DFT results

W (space group Im-3m), random substitution of tungsten by germanium, concentration of 6.0 per 100 host sites, no thermal vibrations, isotropic average
functional: PBEsol + Kubo-Greenwood
remark: spin-orbit coupling, which is left out, would probably raise it
residual resistivity: 66.8 μΩ cm
residual resistivity per defect concentration: 11 μΩ cm per % of sites

a-SiO2 (4.1 Si-CH3/nm²), C atom (in C11H20O2; bonded to 3 H and C; one of 6 alike) of reacted 2,2,6,6-tetramethyl-3,5-heptanedione (enol) (turned into C12H23O2 (with CH3 from the slab, on Si)), adsorbed at an areal density of 0.34/nm²
functional: PBEsol ΔSCF on r2SCAN+rVV10 geometries
remark: not checked against measurements; one small patch, and a learned potential made the glass; other products may be lower
core-level C 1s binding-energy shift (relative to C bonded to 3 H and C in gaseous Hthd, a mean over 6 such atoms): -1.12 eV

amorphous Ga-Zn-O with Ga:Zn = 1:1, O atom (bonded to 1 Ga and 2 Zn; 2.68 Å from the defect) at interstitial H (charge -1; as H on metal; nearest metals Ga at 1.6 Å, Zn at 1.7 Å, Zn at 2.7 Å, Ga at 2.7 Å and Ga at 3.2 Å)
functional: DFT-r2SCAN
remark: such values missed their lab check; a learned potential made the glass; usually not the lowest form at this charge; includes a lasting rearrangement of the glass
quadrupole coupling C_Q of ¹⁷O: 4.38 MHz
field-gradient asymmetry η: 0.80

β-Si3N4(0001) with 6.0 NH2 and 6.0 NH per nm², reaction N-H* + N-Zr(C5H5)(NMe2)2* → (N)2Zr(C5H5)(NMe2)* + HNMe2 (later ligand exchange; following N-H* + ZrCp(NMe2)3 → N-Zr(C5H5)(NMe2)2* + HNMe2; the grafted Zr is bonded to one NH of the surface), 1.50 nm² cell
functional: r2SCAN+rVV10
remark: may be largely strain
zero-point correction to the reaction energy (to the separated products): -0.03 eV

amorphous In-Zn-O with In:Zn = 1:5, Zn atom (neighbours O at 1.94, 1.95, 1.98 and 2.08 Å; nearest metal Zn at 2.69 Å), melt-quench model no. 3, without defects
functional: LAK ΔSCF on r2SCAN geometries
remark: not checked against measurements; a learned potential made the glass
core-level Zn 2p binding-energy shift (relative to its element's mean in the defect-free film): 0.15 eV

amorphous Ti45N30O25 (a-Ti45N30O25), liquid-quenched
functional: DFT-PBEsol
remark: a learned potential made the glass
typical distance from O to the nearest O: 2.58 Å
typical distance from O to the nearest N: 2.66 Å
typical distance from O to the nearest Ti: 1.95 Å
typical distance from N to the nearest N: 2.76 Å
typical distance from N to the nearest Ti: 1.96 Å
typical distance from Ti to the nearest Ti: 2.77 Å

amorphous HfO2 on single-layer WSe2, Hf atom (bonded to 5 O at 1.96 to 2.16 Å; 2.2 Å from the defect's centre; 2.1 Å into the amorphous HfO2 from the interface) at an O vacancy (charge +2; 4.2 Å into the amorphous HfO2 from the interface) in a stack
functional: r2SCAN ΔSCF on HSE06+D3(BJ) geometries
remark: atoms' shifts narrowly missed their lab check; one small model of the interface; atoms move off their sites; the frozen core made Hf's shifts 21% too large in test molecules
core-level Hf 4f binding-energy shift (relative to the mean line inside the amorphous HfO2 without the defect): 0.30 eV

excess Pt atom in non-crystalline Ti35Al15N50, optimized from starting points in the largest free-volume pockets, avg. over sites
functional: PBEsol on r2SCAN geometries
remark: the same calculation in r2SCAN missed its lab check; a learned potential made the glass; other atoms move most in some hops; the glass settled further at some sites; single hops understate the barrier to diffusion
barrier of the easiest single hop: 1.46 eV
solution energy at the easiest hop's saddle (against bulk Pt): 1.57 eV

the reaction Al(C2H5)2(Cp)* → Al(C2H5)(Cp)* + C2H5* on Al-terminated RuAl(100)
functional: rev-vdW-DF2
remark: this method missed its lab check; an adsorbate's ring lies on the surface, and has nearly left its metal
activation barrier from the adsorbed reactant: 0.79 eV

Ta4N5 (space group I4/m), B_i, lowest-energy site, B coordinated by 3 N, relative to α-rhombohedral B
functional: PBEsol on rescaled r2SCAN geometries
remark: not checked against measurements
solution energy (without zero-point energy): 2.80 eV

clean Si0.25Ge0.75(001) with the 2×1 reconstruction, band of the rock of CH3 bonded to Si (mixed with the wag of SiH2 bonded to C and Si; 2 modes per cell) at the reacting site after the step SiH3CH3(g) → SiH2CH3* + H* (at the two atoms of one dimer (bare Si and bare Si)), 2.5 nm² surface cell
functional: r2SCAN+rVV10
remark: the product may have lower forms
share of the named motion in the band: 63 %

monoclinic Ga2O3, Fe_Ga-Mg_Ga pair, charge +1, spin 3/2, on the Ga site with 6 O at a mean 2.00 Å and the Ga site with 6 O at a mean 2.00 Å, about C1 symmetry, nucleus: Mg with 6 O at 1.97 to 2.20 Å, part of the defect, 3.08 Å from the atom with the most spin
functional: DD-PBE0 on HSE06 geometries
remark: the ground state is unsure; the sign means little, as η is near 1
quadrupole coupling eQVzz/h of ²⁵Mg: 8.36 MHz